- half-Heusler yttrium palladium bismuthide: PET-MAD-S 1.6 (machine-learned potential) volume 25 Å³/atom
- KLaTi$_{2}$O$_{6}$ (space group Amm2, no. 38): DFT (LDA) (remark: doubtful) volume 11 Å³/atom
- Sn$_{7}$Si (space group P3m1, no. 156): DFT (LDA) volume 31 Å³/atom
- GaAlBi$_{2}$ (space group P3m1, no. 156): DFT-PBE volume 33 Å³/atom